Simulation summary

Calculations on a neutral palladium-site vacancy (site 3 of 3) in Pd5Au2Cu (space group Pbam, no. 55) (32 atoms per supercell) with optPBE-vdW yield a density of states N(E) averaged over approximately EF ± 0.4 eV of 1.086 states/eV per atom.
With PBEsol, we obtain for ordered LaP0.2As0.8 (100) (space group Immm, no. 71) (thickness t = 8.6 Å) an E_surf of 1.19 J m-2.
Calculations on Na6Ca3Ge3Se2Br16 (space group P1, no. 1) (pair in the close arrangement) with r²SCAN yield an energy change ΔE on forming the pair from isolated defects of -1.043 eV.
Calculations on Zr2IClBr4 (space group Amm2, no. 38) with rev-vdW-DF2 yield a density of states N(E) averaged over approximately EF ± 0.4 eV of 0.633 states/eV per atom and an energy relative to the composition-weighted average of ZrIBr2 and ZrClBr2 in their Cmcm forms of 3.950 meV per atom.
Calculations on neutral strontium on the manganese site in Sr2MnTe2F2 (space group P-4m2, no. 115) (28 atoms per supercell) with r²SCAN yield an average outward movement of the atoms coordinating the defect site of 0.289 Å and a greatest distance moved by any host atom of 0.322 Å.
Calculations on Pt4PdZn5 (110) (space group P4/mmm, no. 123) (thickness t = 4.0 Å) with HSE06 yield a density of states N(E) averaged over approximately EF ± 0.2 eV of 0.235 states/eV per atom.
With r2SCAN+rVV10+SOC, we obtain for a titanium dopant on a vanadium site in NiV2Se6 (space group C2/m, no. 12) (site fraction 1/6) a density of states N(E) averaged over approximately EF ± 0.4 eV of 0.326 states/eV per atom.
With r²SCAN, we obtain for PbBiO2Cl (110) (space group Cmcm, no. 63) (thickness t = 20.4 Å) an E_surf of 0.43 J m-2.